DFT results

benzene adsorbed on bare monoclinic HfO2(-111) (not dissociated, surface concentration 0.76E14 cm-2) was studied in r2SCAN+rVV10, where its adsorption energy (negative if bound) equals -0.93 eV.
Within HSE06 on r2SCAN geometries, an O atom (bonded to 3 In and 1 Zn; 3.29 Å from the defect) at an O vacancy with one H 2.8 Å away (charge -1; as H on metal; the missing O was bonded to 3 In; the metals nearest to the vacant site are In at 1.4 Å, Zn at 2.0 Å, Zn at 2.4 Å, In at 2.5 Å and Zn at 3.2 Å) in amorphous In-Zn mixed oxide with a molar In-to-Zn ratio of 2:1 (remark: such values missed their lab check; a learned potential made the glass; the structure isn't a minimum in HSE06; it may ionize in a larger cell; metals trap two of the electrons, and in HSE06 such forms are almost never as stable as charge +1) is found to have a quadrupole coupling C_Q of ¹⁷O of -2.62 MHz.